DFT results

DFT (PBE) gives W3MoO12 [Pmm2] a unit-cell parameter a of 5.348 angstrom, a b lattice parameter of 10.70 angstrom, a c-axis lattice parameter of 4.020 angstrom, a density ρ of 6.059 g cm⁻³, an average distance from each atom to its closest neighbor of 1.831 angstrom and a min. W–1NN distance of 1.765 angstrom.

DFT (PBEsol) predicts that Ga7AlP3As5 [Cm] has a unit-cell parameter a of 13.09 angstrom, a b lattice parameter of 3.946 angstrom, a c-axis lattice parameter of 13.66 angstrom, a density ρ of 4.697 g cm⁻³, an average distance from each atom to its closest neighbor of 2.392 angstrom and a ∠(a, c) of the conventional cell of 100.1 deg.

DFT (PBE) predicts that In2AlAs3 [P3m1] has a unit-cell parameter a of 4.264 angstrom, a c-axis lattice parameter of 20.93 angstrom, a density ρ of 4.852 g cm⁻³ and an average distance from each atom to its closest neighbor of 2.573 angstrom.

DFT (PBE) gives NaAg2SbS4 [I-42m] (under 4 GPa pressure) a unit-cell parameter a of 6.198 angstrom, a c-axis lattice parameter of 9.863 angstrom, a density ρ of 4.284 g cm⁻³, an average distance from each atom to its closest neighbor of 2.441 angstrom, a min. Ag–1NN distance of 2.494 angstrom and a d_max from Ag to its first coordination shell of 2.494 angstrom.

DFT (r2SCAN) predicts that Ta2Nb3N5 [C2/m] (under 8 GPa pressure) has a unit-cell parameter a of 10.35 angstrom, a b lattice parameter of 3.044 angstrom, a c-axis lattice parameter of 7.604 angstrom, a density ρ of 11.22 g cm⁻³, an average distance from each atom to its closest neighbor of 2.142 angstrom and a min. N–1NN distance of 2.067 angstrom.

DFT (PBEsol) predicts that RbZrFeAs2 [I-4m2] (ferromagnetic (001) planes stacked antiferromagnetically) has a unit-cell parameter a of 4.194 angstrom, a c-axis lattice parameter of 14.35 angstrom, a density ρ of 5.034 g cm⁻³ and an average distance from each atom to its closest neighbor of 2.785 angstrom.

DFT (PBE) gives chalcopyrite CuInSe2 [I-42d] (+1.5% uniaxial strain along [110]) a unit-cell parameter a of 5.918 angstrom, a c-axis lattice parameter of 11.70 angstrom, a density ρ of 5.451 g cm⁻³, an average distance from each atom to its closest neighbor of 2.502 angstrom, a min. Se–1NN distance of 2.450 angstrom and a d_max from Se to its first coordination shell of 2.666 angstrom. Measurements on unstrained CuInSe2 (I-42d) find a density of 5.75 g/cm³. Measurements on unstrained CuInSe2 (tetragonal, I-42d) find a = 5.782, c = 11.62 Å.

DFT (PBEsol) predicts that ScInAlGaN4 [Imma] (under biaxial strain of -0.8% in the (010) plane) has a unit-cell parameter a of 6.088 angstrom, a b lattice parameter of 6.253 angstrom, a c-axis lattice parameter of 8.609 angstrom, a density ρ of 6.334 g cm⁻³, an average distance from each atom to its closest neighbor of 2.113 angstrom and a min. In–1NN distance of 2.237 angstrom.

DFT (PBEsol) predicts that MgGaAlO4 [Imma] (-1.6% [100] uniaxial strain) has a unit-cell parameter a of 5.686 angstrom, a b lattice parameter of 5.852 angstrom, a c-axis lattice parameter of 8.336 angstrom, a density ρ of 4.430 g cm⁻³, an average distance from each atom to its closest neighbor of 1.938 angstrom and a min. Al–1NN distance of 1.925 angstrom.

DFT (PBEsol) predicts that BaSrF2I2 [R-3m] has a unit-cell parameter a of 4.261 angstrom, a c-axis lattice parameter of 36.16 angstrom, a density ρ of 4.527 g cm⁻³ and an average distance from each atom to its closest neighbor of 2.949 angstrom.

PBE+D3(BJ) predicts that In3GaSe4 [P3m1] (under biaxial strain of +0.5% in the (11-20) plane) has a unit-cell parameter a of 3.975 angstrom, a c-axis lattice parameter of 16.68 angstrom, a density ρ of 5.332 g cm⁻³, an average distance from each atom to its closest neighbor of 2.618 angstrom, a min. Se–1NN distance of 2.539 angstrom and a d_max from Se to its first coordination shell of 2.649 angstrom.

DFT (PBEsol) gives Pt5CoSi2Ge [Pm] (-1% biaxial strain in the (001) plane) a unit-cell parameter a of 6.253 angstrom, a b lattice parameter of 3.562 angstrom, a c-axis lattice parameter of 6.430 angstrom, a density ρ of 15.37 g cm⁻³, an average distance from each atom to its closest neighbor of 2.387 angstrom and a min. Co–1NN distance of 2.313 angstrom.

DFT (PBE) gives BaPdF4 [I4/mcm] a unit-cell parameter a of 6.281 angstrom, a c-axis lattice parameter of 11.02 angstrom, a density ρ of 4.886 g cm⁻³, an average distance from each atom to its closest neighbor of 2.120 angstrom, a min. Pd–1NN distance of 2.001 angstrom and a d_max from Pd to its first coordination shell of 2.001 angstrom. When it is measured, a = 6.12, c = 10.981 Å (KBrF4 type) and the density is 5.17 g/cm³ (KBrF4 type, pycnometry).

DFT (PBE) predicts that Zn4SnGeSi2N8 [P1] (under biaxial strain of -3% in the (001) plane) has a unit-cell parameter a of 5.075 angstrom, a b lattice parameter of 5.333 angstrom, a c-axis lattice parameter of 6.633 angstrom, a density ρ of 5.746 g cm⁻³, an average distance from each atom to its closest neighbor of 1.837 angstrom and a min. N–1NN distance of 1.726 angstrom.

DFT (PBEsol) gives Ga3AlIn2N6 [P31m] a unit-cell parameter a of 5.692 angstrom, a c-axis lattice parameter of 5.333 angstrom, a density ρ of 6.101 g cm⁻³ and an average distance from each atom to its closest neighbor of 1.950 angstrom.

PBE+D3(BJ) predicts that WVS2Se2 [P3m1] (under biaxial strain of +1% in the (0001) plane) has a unit-cell parameter a of 3.247 angstrom, a c-axis lattice parameter of 12.14 angstrom, a density ρ of 6.843 g cm⁻³, an average distance from each atom to its closest neighbor of 2.425 angstrom, a min. Se–1NN distance of 2.494 angstrom and a d_max from Se to its first coordination shell of 2.538 angstrom.

DFT (PBEsol) predicts that Pb3Ti2SnO9 [P4/mmm] has a unit-cell parameter a of 3.981 angstrom, a c-axis lattice parameter of 11.88 angstrom, a density ρ of 8.648 g cm⁻³ and an average distance from each atom to its closest neighbor of 2.124 angstrom.

DFT (PBEsol) gives Si2GeSn [Cm] (-0.5% [100] uniaxial strain) a unit-cell parameter a of 17.62 angstrom, a b lattice parameter of 4.008 angstrom, a c-axis lattice parameter of 8.258 angstrom, a density ρ of 4.347 g cm⁻³, an average distance from each atom to its closest neighbor of 2.430 angstrom and a min. Si–1NN distance of 2.333 angstrom.

DFT (PBEsol) predicts that Cu3In2AlO6 [C2/m] has a unit-cell parameter a of 11.55 angstrom, a b lattice parameter of 3.137 angstrom, a c-axis lattice parameter of 9.386 angstrom, a density ρ of 6.066 g cm⁻³, an average distance from each atom to its closest neighbor of 1.890 angstrom and a ∠(a, c) of the conventional cell of 119.0 deg.

DFT (PBEsol) gives GeSi7 [R3m] a unit-cell parameter a of 3.861 angstrom, a c-axis lattice parameter of 37.79 angstrom, a density ρ of 2.749 g cm⁻³, an average distance from each atom to its closest neighbor of 2.355 angstrom, a min. Si–1NN distance of 2.346 angstrom and a d_max from Si to its first coordination shell of 2.399 angstrom.

DFT (PBEsol) gives TaWMo3P5 [P3m1] a unit-cell parameter a of 3.221 angstrom, a c-axis lattice parameter of 16.05 angstrom, a density ρ of 9.295 g cm⁻³, an average distance from each atom to its closest neighbor of 2.450 angstrom, a min. W–1NN distance of 2.445 angstrom and a d_max from W to its first coordination shell of 2.450 angstrom.

DFT (r2SCAN) gives NaLaHfTiO6 [F-43m] a unit-cell parameter a of 7.947 angstrom, a density ρ of 6.410 g cm⁻³ and an average distance from each atom to its closest neighbor of 2.122 angstrom.

DFT (PBEsol) predicts that CdSnN2 (cadmium tin nitride) [R3m] (under 3 GPa pressure) has a unit-cell parameter a of 3.482 angstrom, a c-axis lattice parameter of 17.40 angstrom, a density ρ of 7.069 g cm⁻³, an average distance from each atom to its closest neighbor of 2.069 angstrom and a mean bond length between the Cd site and its 4 nearest neighbours of 2.190 angstrom.

DFT (r2SCAN) predicts that ZrSi2O6 [C222] (under biaxial strain of +3.6% in the (001) plane) has a unit-cell parameter a of 5.351 angstrom, a b lattice parameter of 10.27 angstrom, a c-axis lattice parameter of 5.708 angstrom, a density ρ of 2.576 g cm⁻³, an average distance from each atom to its closest neighbor of 1.662 angstrom and a min. Zr–1NN distance of 1.963 angstrom.